DFT results

Task: estimate the DFT-PBEsol result for tetragonal Rb<sub>2</sub>AgAuH<sub>6</sub> (rubidium silver gold hydride) in I4/mmm, No. 139.
Answer: incompressibility 18 GPa

Task: estimate the PET-OMat-S (machine-learned potential) result for tetragonal V<sub>2</sub>CuAl<sub>2</sub>Ga intermetallic in I4/mmm, No. 139.
Answer: incompressibility 128 GPa

Q: What does optB88-vdW give for trigonal GeSeTe in P3m1, No. 156?
A: The incompressibility is 52 GPa.

Task: estimate the DFT-PBEsol result for trigonal Ba<sub>3</sub>As<sub>2</sub>S<sub>8</sub> in P-3m1, No. 164.
Answer: incompressibility 37 GPa

Q: What does DFT (r2SCAN) give for tetragonal Ag<sub>8</sub>Ga intermetallic in I4/mmm, No. 139?
A: The incompressibility is 102 GPa.

Q: What does MACE-MPA-0 (machine-learned potential) give for tetragonal CuNi<sub>5</sub>Zn<sub>2</sub> intermetallic in I4/mmm, No. 139?
A: The incompressibility is 155 GPa.

Q: What does DFT (r2SCAN) give for cubic Pd<sub>2</sub>Sn<sub>3</sub>Pb intermetallic in Pn-3m, No. 224?
A: The incompressibility is 82 GPa.

Task: estimate the PET-OMat-S (machine-learned potential) result for SrAgTeCl in P4/nmm.
Answer: incompressibility 35 GPa

Q: What does DFT (r2SCAN) give for Rh2Mg2Sn in P-3m1?
A: The incompressibility is 106 GPa.

Q: What does PET-OMAD-S (machine-learned potential) give for Y2Pt3PdZn2 in P3m1?
A: The incompressibility is 124 GPa.

Q: What does DFT (r2SCAN) give for tetragonal Ta<sub>4</sub>Nb<sub>5</sub> intermetallic in I4/mmm, No. 139?
A: The incompressibility is 187 GPa.

Task: estimate the DFT-PBEsol result for Cs2AuP in Cmcm.
Answer: incompressibility 20 GPa

Q: What does DFT (r2SCAN) give for orthorhombic La<sub>3</sub>Pd<sub>4</sub>Ag<sub>4</sub> intermetallic in Immm, No. 71 (at the lattice parameters of La<sub>3</sub>Pd<sub>4</sub>Zn<sub>4</sub>)?
A: The incompressibility is 122 GPa.

Task: estimate the DFT (r2SCAN) result for half-Heusler NiYSb.
Answer: incompressibility 98 GPa

Q: What does DFT (r2SCAN) give for orthorhombic TaCu<sub>5</sub> intermetallic in Cmmm, No. 65?
A: The incompressibility is 172 GPa.

Q: What does MACE-MPA-0 (machine-learned potential) give for InBP2 in P-4m2?
A: The incompressibility is 81 GPa.